LiCrTe2 (P-3m1); r²SCAN+rVV10; magnetic moment 0.00 μB/atom
CH5PO (C2/m); HSE06+D3; magnetic moment 0.00 μB/atom
VMn2Sb3 (P63/mcm); r2SCAN; magnetic moment 1.65 μB/atom
Li2AgO2 (P-4m2); r2SCAN; magnetic moment 0.00 μB/atom
BaLaCuFeO5 (Pmm2); r²SCAN+U; magnetic moment 0.00 μB/atom
NaMoF6 (C2/m); r²SCAN+U (remark: the magnetic order is undecided); magnetic moment 0.12 μB/atom
barium ferrate(VI) (BaFeO4) (Pnma); r2SCAN; magnetic moment 0.00 μB/atom
Cs2RbYF6 (Fm-3m); r2SCAN; magnetic moment 0.00 μB/atom
lanthanum(III) sulfide (La2S3) (Pnma); r²SCAN+D4; magnetic moment 0.00 μB/atom
K2Lu2GeSe5 (R3m); r²SCAN+rVV10; magnetic moment 0.00 μB/atom
Ba2IrO4 (I4/mmm); r²SCAN+rVV10 (remark: the magnetic order is undecided); magnetic moment 0.12 μB/atom
Sc3Mn3Fe10As8 (P4mm); r2SCAN; magnetic moment 0.00 μB/atom